| formula | case | theory | remark | activation energy [eV] | E_a,rev (from adsorbed products) [eV] |
|---|---|---|---|---|---|
| amorphous SiO2 with a surface OH concentration of 4.1 per nm² | reaction O-H* + O-Si(nPr)(OMe)2* → (O)2Si(nPr)(OMe)* + MeOH (later ligand exchange; following O-H* + Si(nPr)(OMe)3 → O-Si(nPr)(OMe)2* + MeOH; the grafted Si is bonded to one O of the surface), 1.45 nm² slab cell | rev-vdW-DF2//r²SCAN+rVV10 | r2SCAN+rVV10 missed its lab check on barriers; one patch of a glass that a learned potential made; the saddle covers only part of the step | 1.20 | 0.83 |